r2SCAN with HSE06 band edges predicts that an interstitial H atom (H_i) in Nb2O14S3 [Pna2_1] has a (0/+) defect level above the top of the valence band of 3.69 eV, a (0/+) defect level below the bottom of the conduction band of 1.05 eV, a (-/0) defect level above the top of the valence band of 4.57 eV and a (-/0) defect level below the bottom of the conduction band of 0.18 eV.
DFT-r2SCAN predicts that the (010) surface of Ba2Sc2O5 [Pbam] (ending in O over BaSc) has an outward relaxation of surface O atoms relative to the slab center of -2.56 angstrom.
r2SCAN+rVV10 predicts that IrI2Cl [C2/m] has a minimum Ir–Cl interatomic distance of 2.41 angstrom and a minimum Ir–I interatomic distance of 2.63 angstrom.
DFT-r2SCAN predicts that the (201) surface of Ho2Cu2In [P4/mbm] (ending in Cu over Ho) has a directionally averaged tensile surface stress of 0.8 N/m.
r2SCAN with HSE06 band edges predicts that antisite Zn on the Ge sublattice (ZnGe) in stannite-type CZGeSe (in the growth that favours it most) (remark: further charges may be stable) has a defect formation energy at the valence band maximum (q = -2) of 2.14 eV.
DFT-HSE06 predicts that an interstitial H atom (H_i) in TlLiS [P4/nmm] has a (0/+) defect level above the top of the valence band of 1.51 eV and a (0/+) defect level below the bottom of the conduction band of 0.00 eV.
PBE0 gives a complex of an interstitial Cu atom and a C-on-O substitution (Cu_i–C_O) in alpha-aluminium oxide (remark: the host may rearrange around C_O–Cu_i(+3); a level of C_O–Cu_i may be missing) a metastable (2+/3+) defect level above the top of the valence band of 2.81 eV.
DFT-r2SCAN predicts that the (10-2) face of silver(I) metaphosphate [P2_1/c] (O termination above O and AgO) has an outward relaxation of surface O atoms relative to the slab center of -0.06 angstrom.
DFT-r2SCAN gives dilute-limit Si incorporation in Pb3Yb5 [P6_3/mcm] (remark: it replaces Pb) an E_sol at the solubility limit of 0.52 eV and a misfit volume ΔV of -15.8 Å³ per solute atom.
r2SCAN+rVV10 with HSE06 band edges predicts that As vacancy in ZnSnSbAs [Cc] (in the growth that favours it most) has a defect formation energy with E_F halfway between the VBM and CBM of 1.22 eV.
DFT-HSE06 predicts that a N-on-Se substitution (NSe) in CuYSe2 [C2/m] (site 4i at 0.38 0 0.71) has a (-/0) defect level above the top of the valence band of 0.04 eV and a (-/0) defect level below the bottom of the conduction band of 1.93 eV.
r2SCAN with HSE06 band edges gives Li on Mg's site in Sr2MgTeO6 [C2/m] a zero-phonon energy for electron capture at a centre of charge 0 of 3.67 eV, a lattice reorganization energy λ (e⁻ capture, initial q = 0) of 1.40 eV, an average vibrational quantum for electron capture by a centre of charge 0 of 54 meV, a Huang–Rhys factor S (lower bound, electron capture, q = 0) of 25.8, a classical electron capture barrier for charge state 0 of 0.93 eV and a vertical emission energy for radiative electron capture by the 0 state of 2.28 eV.